Computed values

compound  system  method  remark  result
beta-Si₃N₄  B_Si-O_N pair, charge state 0, at the N site with 3 Si neighbors at 1.73 Å  DFT-r2SCAN  such values missed their lab check  initial-state N 1s binding-energy shift from the perfect crystal (mean over 2 atoms 2.0 Å from the defect's centre, the lower in value of 2 sorts there) 0.09 eV; initial-state N 1s binding-energy shift from the perfect crystal (one atom 2.0 Å from the defect's centre, the higher in value of 2 sorts there) 0.20 eV; initial-state N 1s binding-energy shift from the perfect crystal (one atom 2.9 Å from the defect's centre) 0.04 eV; initial-state N 1s binding-energy shift from the perfect crystal (mean over 2 atoms 3.1 Å from the defect's centre) 0.04 eV; initial-state N 1s binding-energy shift from the perfect crystal (mean over 2 atoms 3.5 Å from the defect's centre) -0.09 eV; initial-state N 1s binding-energy shift from the perfect crystal (mean over 2 atoms 3.6 Å from the defect's centre) -0.02 eV
alpha-GaN  Ru_Ga, defect charge of +1  DFT-r2SCAN  such values missed their lab check  initial-state N 1s binding-energy shift from the perfect crystal (mean over 3 atoms 1.9 Å from the defect's centre) 1.15 eV; initial-state N 1s binding-energy shift from the perfect crystal (one atom 2.0 Å from the defect's centre) 1.03 eV; initial-state N 1s binding-energy shift from the perfect crystal (one atom 3.1 Å from the defect's centre) 0.50 eV
wurtzite AlN  W_Al, defect charge of +3  DFT-r2SCAN  such values missed their lab check  initial-state N 1s binding-energy shift from the perfect crystal (mean over 3 atoms 1.9 Å from the defect's centre, the lower in value of 2 sorts there) 3.35 eV; initial-state N 1s binding-energy shift from the perfect crystal (one atom 1.9 Å from the defect's centre, the higher in value of 2 sorts there) 3.49 eV; initial-state N 1s binding-energy shift from the perfect crystal (one atom 3.0 Å from the defect's centre) 1.77 eV